First-principles data

In experiments on unstrained SiO2 (quartz, P3121), the band gap is 9.0 eV (approximate). HSE06+D4 gives silicon dioxide [#152] (+3.6% biaxial strain in the (0001) plane) a calculated electronic band gap of 7.6 eV. DFT-r2SCAN gives Ba2SnRuO6 [#123] (remark: doubtful: it includes the strain energy of another functional's geometry) an enthalpy of formation of -2.3 eV/atom. DFT-PBE gives MnPd3Ge2 [#62] a mean atomic volume of 15 Å3/atom. DFT-PBEsol predicts that lithium scandium oxide [#62] has a calculated density of 3.021 g/cc, a mean nearest-neighbour (NN) spacing of 1.996 Å, a lattice parameter along the a axis of 6.172 Å, a unit-cell parameter b of 4.183 Å, a c of 7.146 Å and an average distance from the Sc site to its 4 nearest neighbors of 2.035 Å.